Calculated properties

Crystal, System, Theory, Remark, Result
"Mo/o-Hf₀.₅Zr₀.₅O₂/Mo stack in short circuit ((001)-oriented Pca2_1 film, (110)-oriented metal)", "8 cation planes thick, ordered alloy, bcc Mo strained to fit the film, abrupt single-domain model, polarization counted from cubic fluorite, polarized from bottom to top, with one O vacancy between cation planes 6 and 7 from the bottom, on a site that is threefold in the bulk, one per 79 Å², neutral cell", PBEsol with a finer k-mesh on r²SCAN+rVV10 geometries, not checked against measurements, "uncorrected energy cost of creating a vacancy, taking O₂ at 0 K as the reference state 6.35 eV"
shorted metal-ferroelectric-metal structure of Pca2_1 Hf₀.₅Zr₀.₅O₂(001) with Ti-terminated TiN(111) as top and bottom electrodes, "8 cation planes thick, ordered alloy, rock-salt TiN strained to fit the film, abrupt single-domain model, polarization counted from cubic fluorite, polarized from bottom to top, with one O vacancy between cation planes 6 and 7 from the bottom, on a site that is threefold in the bulk, one per 79 Å², neutral cell", spin-polarized r²SCAN+rVV10 on geometries relaxed without spin, not checked against measurements; the film became distorted at an interface, "uncorrected energy cost of creating a vacancy, taking O₂ at 0 K as the reference state 6.44 eV"
a shorted capacitor of polar (Pca21) Hf0.5Zr0.5O2 (001) between Pt(110) electrodes, "8 cation planes thick, ordered alloy, fcc Pt strained to fit the film, abrupt single-domain model, polarization counted from cubic fluorite, polarized from bottom to top, with one O vacancy in the outermost layer at the bottom interface, one per 79 Å², neutral cell", r²SCAN+rVV10, not checked against measurements; the electrode is strained by up to 5.7%; an electrode reconstructed, "uncorrected energy cost of creating a vacancy, taking O₂ at 0 K as the reference state 2.69 eV; number of electrons donated by the defect to the bottom electrode's own atoms (Bader analysis) 0.79; defect-induced change in total Bader electron population of the top electrode's host atoms 0.03"
a shorted capacitor of polar (Pca21) Hf0.5Zr0.5O2 (001) between Si-ended MoSi2(001) electrodes, "8 cation planes thick, ordered alloy, tetragonal MoSi2 strained to fit the film, abrupt single-domain model, polarization counted from cubic fluorite, polarized from bottom to top, with one O vacancy in the outermost layer at the top interface, one per 53 Å², neutral cell", r²SCAN+rVV10, not checked against measurements, "uncorrected energy cost of creating a vacancy, taking O₂ at 0 K as the reference state 4.73 eV; number of electrons donated by the defect to the bottom electrode's own atoms (Bader analysis) 0.10; defect-induced change in total Bader electron population of the top electrode's host atoms 0.46"
shorted metal-ferroelectric-metal structure of Pca2_1 Hf₀.₅Zr₀.₅O₂(001) with O-terminated RuO₂(100) as top and bottom electrodes, "8 cation planes thick, ordered alloy, rutile RuO2 strained to fit the film, abrupt single-domain model, polarization counted from cubic fluorite, polarized from bottom to top, with one O vacancy in the outermost layer at the top interface, one per 79 Å², neutral cell", spin-polarized r²SCAN+rVV10 on geometries relaxed without spin, not checked against measurements; an energy is sensitive to spin; the film became distorted at an interface, "uncorrected energy cost of creating a vacancy, taking O₂ at 0 K as the reference state 3.19 eV"
a shorted capacitor of polar (Pca21) Hf0.5Zr0.5O2 (111) between Ru(0001) electrodes, "6 cation planes thick, ordered alloy, hcp Ru strained to fit the film, abrupt single-domain model, polarization counted from cubic fluorite, polarized from bottom to top, with one O vacancy just above cation plane 5 from the bottom (by its place in the cubic fluorite), on a site that is threefold in the bulk, one per 45 Å², neutral cell", r²SCAN+rVV10, not checked against measurements, "uncorrected energy cost of creating a vacancy, taking O₂ at 0 K as the reference state 5.63 eV; number of electrons donated by the defect to the bottom electrode's own atoms (Bader analysis) 0.12; defect-induced change in total Bader electron population of the top electrode's host atoms 0.52"
"shorted Hf₀.₅Zr₀.₅O₂-based FeCAP (Pca21 phase, (111) orientation) with Rh(111) electrodes", "6 cation planes thick, ordered alloy, fcc Rh strained to fit the film, abrupt single-domain model, polarization counted from cubic fluorite, polarized from bottom to top, with one O vacancy just under cation plane 2 from the bottom (by its place in the cubic fluorite), on a site that is fourfold in the bulk, one per 45 Å², neutral cell", RPBE on r²SCAN+rVV10 geometries, not checked against measurements; the defect is spread over several sites, "uncorrected energy cost of creating a vacancy, taking O₂ at 0 K as the reference state 4.12 eV"
"MFM capacitor at 0 V (ferroelectric: Pca21 Hf₀.₅Zr₀.₅O₂ (001), both electrodes: Co-terminated CoSi₂ (001))", "8 cation planes thick, ordered alloy, fluorite-type CoSi2 strained to fit the film, abrupt single-domain model, polarization counted from cubic fluorite, polarized from bottom to top, with one O vacancy in the outermost layer at the bottom interface, one per 53 Å², neutral cell", r²SCAN+rVV10, not checked against measurements; the electrode is strained by up to 5.1%, "uncorrected energy cost of creating a vacancy, taking O₂ at 0 K as the reference state 4.49 eV; number of electrons donated by the defect to the bottom electrode's own atoms (Bader analysis) 0.83; defect-induced change in total Bader electron population of the top electrode's host atoms 0.07"